| compound | space group | case | theory | remark | result |
|---|---|---|---|---|---|
| monoclinic RbGeFBr2 | P2_1/m | - | DFT-PBEsol | - | calculated largest energy gap near the Fermi level 3.211 eV; calculated energy gap between occupied and unoccupied states 3.211 eV |
| epsilon-iron monosilicide | - | Ti replacing Fe, 1 in every 16 substituted | DFT-r2SCAN | - | net magnetic moment of the simulation cell (spin only) 10.04 μ_B; maximum spin magnetic moment on a single atom 1.654 μ_B |
| monoclinic AlCu4Co2 | Cm | - | DFT-HSE06 | - | mean density of states in a window of roughly ±0.4 eV centred on E_F 0.281 states/eV per atom; spin polarisation in the vicinity of the Fermi level -12.86 %; maximum spin magnetic moment on a single atom 2.122 μ_B |
| SnTiHfS6 | - | neutral Ti on the Hf site in a sheet, simulation box of 36 atoms | HISS+SOC | - | calculated largest energy gap near the Fermi level 1.692 eV; calculated energy gap between occupied and unoccupied states 1.692 eV |
| tetragonal MnMgGe(100) surface | P4/nmm | thickness t = 3.8 Å | DFT-PBEsol | - | magnetic moment per atom 1.0 μ_B/atom |
| VFeSb | P63/mmc | (11-20) surface, 8.7 Å film | r2SCAN+rVV10 | doubtful: the run may have ended in a false, metastable or unconverged electronic or spin state | magnetic moment per atom 1.2 μ_B/atom |
| monoclinic NbVO4(001) surface | C2/m | thickness t = 18.7 Å | AM05 | - | magnetic moment per atom 0.3 μ_B/atom |
| monoclinic ZrSc3O6 | P2_1/m | Br replacing O (site 2 of 6), 1 in every 24 substituted | DFT-PBEsol | - | substitution energy 6.7 eV |
| tetragonal Al8Ga6Ba4SiGe | I-42m | - | MACE-MPA-0 (machine-learned potential) | - | E_form -0.3 eV atom⁻¹ |
| Ba2HgAsSb | P21/m | - | DFT-r2SCAN | - | m_h* (harmonic average over directions) 0.137 m₀ |
| tetragonal Ni4TiP2(001) surface | P4_2/mnm | thickness t = 5.3 Å | r2SCAN+rVV10 | - | specific surface energy 2.4 J/m2 |
| tetragonal CoYLa2Mg | P4/mmm | - | PBEsol+DMFT | - | largest long-lived d-shell local moment in the paramagnetic state 0.070 μ_B; largest instantaneous d-shell magnetic moment 1.381 μ_B |
| tetragonal Cu4Ni2Ca | I4/mmm | Au replacing Ni, 1 in every 8 substituted | WC | - | mean density of states in a window of roughly ±0.4 eV centred on E_F 0.596 states/eV per atom |
| tetragonal Mn2HfP2(100) surface | I4/mmm | thickness t = 7.6 Å | TM | doubtful | magnetic moment per atom 0.5 μ_B/atom |
| delafossite CuAlO2 | R-3m | Ag substituting for Al, 1 in 16 | DFT-r2SCAN | - | substitution energy 9.1 eV |
| monoclinic Sn4Ge2S3Te3 | Pm | As replacing Te (next to 6 Sn), 1 in every 6 substituted | DFT-r2SCAN | - | calculated energy gap between occupied and unoccupied states 0.000 eV |